Q: What does r2SCAN give for the (110) surface plane of cubic Y2RhPt (Fm-3m)?
A: The E_vac − E_F is 3.37 eV.

Task: estimate the r2SCAN+rVV10 result for the (11-20) surface of ThPd2Al3 (P6/mmm).
Answer: E_vac − E_F 4.21 eV

Task: estimate the PBE result for the (10-17) surface plane of rhombohedral SrYTe2 (R-3m).
Answer: E_vac − E_F 2.96 eV

Task: estimate the r2SCAN+rVV10 result for the (0001) surface plane of trigonal lanthanum dihydride (P-3m1).
Answer: E_vac − E_F 2.45 eV

Q: What does PBE give for the (112) surface plane of tetragonal TaNi2 (I4/mmm) (no spin)?
A: The E_vac − E_F is 3.85 eV.

Q: What does PBE give for the (111) surface plane of tetragonal LiScHf2Ge2 (P-4m2)?
A: The E_vac − E_F is 3.96 eV.

Q: What does r2SCAN give for the (0001) surface of YZr2W3Re3 (P-3m1)?
A: The E_vac − E_F is 2.50 eV.

In the lab, Pt2Si (I4/mmm) shows a work function of 5.6 eV.
Task: estimate the r2SCAN result for the (001) surface of Pt2Si (I4/mmm).
Answer: E_vac − E_F 5.07 eV

Task: estimate the PBE result for the (11-20) surface plane of NiAs-type IrSn (P6_3/mmc).
Answer: E_vac − E_F 4.65 eV

Task: estimate the r2SCAN result for the (112) surface of AcPt2Si2 (P4/nmm).
Answer: E_vac − E_F 3.57 eV

Q: What does r2SCAN give for the (111) surface plane of fluorite-type platinum dialuminide (Fm-3m)?
A: The E_vac − E_F is 4.19 eV.

Q: What does r2SCAN give for the (20-1) surface plane of monoclinic Ba2Pd2Sn (C2/c)?
A: The E_vac − E_F is 2.69 eV.

Task: estimate the r2SCAN result for the (010) surface plane of orthorhombic OsPtSi (Pnma).
Answer: E_vac − E_F 5.14 eV

Task: estimate the r2SCAN result for the (001) surface plane of monoclinic LaRh3B2 (C2/m).
Answer: E_vac − E_F 2.05 eV

Task: estimate the r2SCAN result for the (010) surface plane of orthorhombic Mg2Au (Pnma).
Answer: E_vac − E_F 3.90 eV

Task: estimate the r2SCAN result for the (001) surface plane of orthorhombic BaNiGa2 (Cmcm) (no spin).
Answer: E_vac − E_F 3.15 eV